Calculated properties

compound & symmetry & functional & result \\
\hline
Ti₂I₃Br₃ & Pm, no. 6 & r²SCAN+U+rVV10 & b-axis electron effective mass 3.1 m0; m$_{e}$* along a 19 m0; effective mass of electrons along the ab-plane normal 39 m0 \\
C$_{5}$H$_{3}$Br$_{2}$N & Pnma & r²SCAN+rVV10 & mean Bader charge on carbon atoms 0.22 e; mean Bader charge on hydrogen atoms 0.12 e; mean Bader charge on nitrogen atoms -1.30 e; mean Bader charge on bromine atoms -0.08 e \\